First-principles data

crystal, symmetry, method, result
Ti3PdC, I4/mcm, DFT (r2SCAN), bulk resistivity times mean free path along the axis where the product is largest 24.2 ×10⁻¹⁶ Ω m²
Zr2GaAl3, R-3m, DFT (r2SCAN), formation energy -0.61 eV/atom
WPd2Cu, P4/mmm, DFT (r2SCAN), "ωp 6.05 eV; √⟨v_F²⟩ 6.58 ×10⁵ m/s; resistivity–mean free path product (ρλ) 9.61 ×10⁻¹⁶ Ω m²; lowest plasma frequency ωp 5.61 eV; ωp,max 6.25 eV; ρλ product along the best axis 9.01 ×10⁻¹⁶ Ω m²"
GaCuNiSr, R3m, DFT (r2SCAN), n(Ga 4p) per atom summed over filled states 3.0; mean energy of the filled gallium 4p states measured from the Fermi level -2.71 eV
CuPt6Y, P4/mmm, DFT (r2SCAN), volume 15.8 Å^3/atom
Sc2Cs3Br9, P63/mmc, r2SCAN+rVV10, n(Cs 5p) per atom summed over filled states 6.0; DOS-weighted average of E − E_VBM over occupied Cs 5p states -6.57 eV; n(Sc 3d) per atom summed over filled states 1.6; n(Br 4p) per atom summed over filled states 5.5; DOS-weighted average of E − E_VBM over occupied Br 4p states -1.35 eV
Na2Sb5O3(SCN)2F9, P-1, r2SCAN+rVV10, n(F 2p) per atom summed over filled states 5.6; DOS-weighted average of E − E_VBM over occupied F 2p states -4.47 eV
Sn2Au3Sr, C2/m, DFT (r2SCAN), C11 109 GPa; C12 62.4 GPa; C13 50.2 GPa; C22 98.2 GPa; C23 48.7 GPa; C33 117 GPa
AlLa3, Pm-3m, DFT (r2SCAN), formation energy -0.22 eV/atom
RbSiAsS4, P21/m, r2SCAN+rVV10, hull distance 43 meV per atom; cohesive energy of the solid 3.78 eV/atom; ρ_calc 2.92 g/cc
SnCdSbAs, I212121, r2SCAN+rVV10, partial DOS of As 4p states at EF per eV and As atom 0.004
La4GaTeS2, P2/m, r2SCAN+rVV10, bulk resistivity times mean free path along the axis where the product is largest 37.7 ×10⁻¹⁶ Ω m²